Computed values

formula & space group & case & expt. & functional & remark & result \\
\hline
CrH3 & Pm-3m & - & - & r2SCAN-L & - & DOS near E_F (about ±0.2 eV) 0.228 states/eV per atom; average band velocity magnitude at E_F 4.761 10⁵ m/s; spin polarisation of the electronic states near the Fermi level -15.76 %; largest atomic spin magnetic moment 2.564 μB \\
La3Cd2Sn2 & #71 & - & - & DFT-PBEsol & - & DOS near E_F (about ±0.2 eV) 1.017 states/eV per atom \\
MoCo3Si4 & #146 & ε_biax = +1% in the (0001) plane & - & OFR2 & - & DOS near E_F (about ±0.2 eV) 0.752 states/eV per atom \\
MgNbCu4 & F-43m & on the lattice of MgHfCu4 & - & MS0 & - & DOS near E_F (about ±0.2 eV) 0.743 states/eV per atom \\
Sb & #166 & - & - & rev-vdW-DF2 & - & DOS near E_F (about ±0.2 eV) 0.226 states/eV per atom \\
NbAg3 & #129 & -0.5% [001] uniaxial strain & - & DFT-HSE06 & - & DOS near E_F (about ±0.2 eV) 0.375 states/eV per atom \\
Mg2Cu & #164 & - & - & DFT (LDA) & - & DOS near E_F (about ±0.2 eV) 0.334 states/eV per atom \\
Sr3Al2Cd4 & C2/m & - & - & DFT-PBEsol & - & DOS near E_F (about ±0.2 eV) 0.519 states/eV per atom; modulus of rigidity (Hill average) 22.55 GPa; aggregate Young's modulus Y (VRH) 56.53 GPa; Poisson's ratio (Voigt–Reuss–Hill average) 0.254; isotropic aggregate V_P 3.618 km/s; speed of sound (shear waves, polycrystal) 2.079 km/s \\
Y3CuSe6 & #2 & +1% [001] uniaxial strain & - & DFT-r2SCAN & - & DOS near E_F (about ±0.2 eV) 0.183 states/eV per atom; total energy per atom referenced to zero strain 0.528 meV atom⁻¹; uniaxial stress σ (positive in tension) 0.572 GPa \\
Pt2ZnGe2 & P-3m1 & at 8 GPa & - & r2SCAN+D3(BJ) & - & DOS near E_F (about ±0.2 eV) 0.362 states/eV per atom \\
Ru3Si2B2 & #65 & - & - & DFT-PBEsol & - & DOS near E_F (about ±0.2 eV) 0.486 states/eV per atom \\
Zr2CoRuSi2 & C2/m & - & - & DFT (LDA) & - & DOS near E_F (about ±0.2 eV) 0.575 states/eV per atom \\
MgZrNi & #189 & - & - & DFT-r2SCAN & - & DOS near E_F (about ±0.2 eV) 0.806 states/eV per atom; modulus of rigidity (Hill average) 31.02 GPa; aggregate Young's modulus Y (VRH) 84.86 GPa; C11 137.9 GPa; C12 91.71 GPa; C13 94.16 GPa \\
MoTeSe & #31 & - & - & DFT-r2SCAN & - & DOS near E_F (about ±0.2 eV) 0.349 states/eV per atom; modulus of rigidity (Hill average) 79.38 GPa; aggregate Young's modulus Y (VRH) 188.9 GPa; Poisson's ratio (Voigt–Reuss–Hill average) 0.190; isotropic aggregate V_P 5.170 km/s; speed of sound (shear waves, polycrystal) 3.199 km/s \\
WRu2Zn & P4/mmm & - & - & r2SCAN-L & - & DOS near E_F (about ±0.2 eV) 0.537 states/eV per atom; average band velocity magnitude at E_F 3.634 10⁵ m/s \\
PrAgAl3 & #107 & - & - & DFT-r2SCAN & - & DOS near E_F (about ±0.2 eV) 0.657 states/eV per atom; spin polarisation of the electronic states near the Fermi level 51.93 %; modulus of rigidity (Hill average) 45.08 GPa; aggregate Young's modulus Y (VRH) 112.9 GPa; C11 129.2 GPa; C12 38.27 GPa \\
CrFePt6 & P4/mmm & - & - & DFT-r2SCAN & - & DOS near E_F (about ±0.2 eV) 0.988 states/eV per atom; spin polarisation of the electronic states near the Fermi level 36.01 %; largest atomic spin magnetic moment 3.549 μB \\
Cr & #229 & - & shear modulus 115 GPa (293 K, isotropic aggregate), Young's modulus 279.1 GPa (293 K), C11 339.8 GPa (bcc, 298 K), C12 67.8 GPa (single crystal, 293 K) & DFT-PBEsol & - & DOS near E_F (about ±0.2 eV) 0.696 states/eV per atom; average band velocity magnitude at E_F 5.399 10⁵ m/s; modulus of rigidity (Hill average) 134.7 GPa; aggregate Young's modulus Y (VRH) 349.1 GPa; C11 540.6 GPa; C12 157.5 GPa \\
RuZrNbN2 & #160 & - & - & TM & - & DOS near E_F (about ±0.2 eV) 0.550 states/eV per atom \\
Ni2Pt7 & #69 & - & - & DFT-r2SCAN & - & DOS near E_F (about ±0.2 eV) 1.032 states/eV per atom; spin polarisation of the electronic states near the Fermi level -38.24 %; largest atomic spin magnetic moment 1.091 μB \\
Cu2CdPbTe4 & I-42m & - & - & DFT-r2SCAN & - & DOS near E_F (about ±0.2 eV) 0.211 states/eV per atom \\
Ce2Se2BrCl & #115 & - & - & OFR2 & doubtful: the average over energy may be far from the value at the Fermi level itself, and can even change the other way & DOS near E_F (about ±0.2 eV) 1.748 states/eV per atom \\
Sn5Pb2Si3 & #44 & constrained to the Sn5Ge2Si3 lattice & - & vdW-DF2 & - & DOS near E_F (about ±0.2 eV) 0.187 states/eV per atom \\
Ni3Pd & #44 & - & - & DFT-r2SCAN & - & DOS near E_F (about ±0.2 eV) 1.161 states/eV per atom; average band velocity magnitude at E_F 2.561 10⁵ m/s; spin polarisation of the electronic states near the Fermi level -76.26 %; largest atomic spin magnetic moment 0.813 μB \\